Computed values

According to PBE, Co2ZrSi2 in I4/mmm (+1.5% shear strain between [100] and [001]) has a DOS within ~0.2 eV of E_F of 0.524 states/eV per atom, a total energy per atom referenced to zero strain of 1.114 meV atom⁻¹ and a shear stress τ of 1.756 GPa.
At the PBE level, Sc3YN in Pm-3m shows a DOS within ~0.2 eV of E_F of 1.722 states/eV per atom.